Computed values

Compound, Space group, System, Functional, Remark, Surface energy [J m⁻²]
(001) AgAl3 surface, "C2/m, monoclinic", film 14.4 angstroms in thickness, DFT (PBE), doubtful: it includes the strain energy of another functional's geometry, 1.0